DFT results

- Zn4SeTe2S (No. 8), uniaxial strain ∥ [001]: +1.6%, transverse dimensions constant: Stillinger-Weber (force field) ΔE vs. the undeformed cell 2.324 meV per atom, uniaxial stress (+ tensile, − compressive) 1.833 GPa
- Sc4PAsBi2 (P2/m), -2% biaxial strain in the (010) plane: MACE-MPA-0 (machine-learned potential) ΔE vs. the undeformed cell 8.187 meV per atom, ⟨σ∥⟩ (tension positive) -2.942 GPa
- Ir3RuO8 (Immm), +3% uniaxial strain along [100], other dimensions held: r2SCAN meta-GGA (remark: doubtful) ΔE vs. the undeformed cell 18.70 meV per atom
- stannite Cu2HgSnSe4 (No. 121), +1.2% (001) biaxial strain: PET-OMAD-S (machine-learned potential) ΔE vs. the undeformed cell 1.099 meV per atom, ⟨σ∥⟩ (tension positive) 0.607 GPa
- antiperovskite Sr3SnO, +3% [110]/[001] shear strain: GGA-PBEsol ΔE vs. the undeformed cell 3.053 meV per atom, shearing stress (τ) 1.237 GPa
- Pb3ZrTi2O9 (Pm), +1.6% uniaxial strain along [001]: GGA-PBEsol ΔE vs. the undeformed cell 1.377 meV per atom, uniaxial stress (+ tensile, − compressive) 2.076 GPa
- Cu2Ni3Sn2 (No. 12), -1.5% (001) biaxial strain: PET-OMat-S (machine-learned potential) ΔE vs. the undeformed cell 3.005 meV per atom, ⟨σ∥⟩ (tension positive) -2.011 GPa
- Al5As4Sb (No. 44), +1.2% (001) biaxial strain: DFT-LDA ΔE vs. the undeformed cell 2.080 meV per atom, ⟨σ∥⟩ (tension positive) 1.198 GPa